| Compound | Case | Theory | Remark | Zn 2p3/2 core-electron binding energy (CEBE) relative to vacuum after calibration to a single measured line [eV] |
|---|---|---|---|---|
| fluorinated wurtzite ZnO(10-10), with 11.9 F per nm² | surface Zn atom (bonded to 3 F and O; 1.4 Å below the surface's top heavy atom; one of 4 alike) | PBEsol ΔSCF on r2SCAN+rVV10 geometries | its lab check passed, but had no case like this; the surface is metastable, as it has a lower form; its calibration, in a metal, may not carry over | 1028.44 |